At the r²SCAN level, the (010) Nb2AsO6F surface in Imma, No. 74 (remark: perhaps lowered by a distortion) shows a surface energy of 0.06 J/m².
According to r2SCAN+rVV10, Ge2TeS2 in Cc has a bulk modulus of 7 GPa.